HSE06@PBE gives rhombohedral CdPSe3 (space group R-3) (+2% (0001) biaxial strain) a computed Eg^dir of 2.140 eV.